DFT results

According to LDA, a (001)-oriented W₆Ta surface (space group I4/mmm, tetragonal) (11.1 Å film) (remark: doubtful: it includes the strain energy of another functional's geometry) has an E_surf of 4.86 J/m².
According to HSE06, the (100) surface of InTaO4 (space group Cmmm) (10.1 Å film) has an E_surf of 2.43 J/m².
At the PBEsol level, the (100) surface of B19 TiPd (space group Pmma) (13.6 Å film) shows an E_surf of 1.99 J/m².
According to r2SCAN+SOC, the (001) surface of Pt3Ge2Si2 (space group C2/m) (10.0 Å film) (remark: doubtful: it includes the strain energy of another functional's geometry) has an E_surf of 1.24 J/m².
According to HISS+SOC, a (110)-oriented Cu₂Ba₃Si₄ surface (space group C2/m, monoclinic) (7.7 Å film) (remark: doubtful: it includes the strain energy of another functional's geometry) has an E_surf of 0.69 J/m².
According to PBEsol, a (100)-oriented Ni₇Fe₃ surface (space group C2/m, monoclinic) (12.4 Å film) has an E_surf of 2.71 J/m².
At the MS0 level, a (001)-oriented NiBaSb surface (space group P2₁3, cubic) (13.6 Å film) (remark: doubtful: it includes the strain energy of another functional's geometry) shows an E_surf of 0.64 J/m².
At the optB88-vdW level, a (101̄0)-oriented Sn₃Pd₂Y₃ surface (space group P6̄2m, hexagonal) (19.6 Å film) (remark: doubtful: it includes the strain energy of another functional's geometry) shows an E_surf of 1.32 J/m².